{"formula": "Na3SF", "sg": "Im-3", "xc": "r²SCAN", "V/N [Å³ per atom]": 17}
{"formula": "Pt2Ni3Co", "sg": "C2/m", "xc": "r²SCAN", "calculated E_gap [eV]": 0.0}